SevenNet-0 (machine-learned potential) predicts that Sn3CdO4 in R-3m has a volume of 15.8 A^3/atom.